Calculated properties

rhombohedral Au3 Bi3 Sn1 in #148 was studied in r2SCAN+rVV10, where its interband imaginary permittivity ε″ at 3 eV equals 13 and its interband imaginary permittivity ε″ at 5 eV equals 4.7.
Within r2SCAN, cubic Ba1 Hf1 O6 Sn1 Sr1 in #216 is found to have a bulk/shear modulus ratio of 1.64, a speed of longitudinal sound waves of 6.46 km s⁻¹, a transverse sound velocity of 3.75 km s⁻¹, a Debye velocity of 4.16 km s⁻¹, a Debye temperature (ΘD) of 514 K and a minimum lattice contribution to the thermal conductivity of 1.3 W/(m·K).
Within r2SCAN+rVV10, monoclinic Ta1 Te6 Ti2 in #12 is found to have an intensity reflection coefficient at 450 nm of 34 %, an intensity reflection coefficient at 550 nm of 32 %, an intensity reflection coefficient at 633 nm of 35 % and an intensity reflection coefficient at 650 nm of 37 %.
LiMnOsO6 in C2 was studied in r2SCAN, where its cohesive energy with SOC equals 4.78 eV/atom.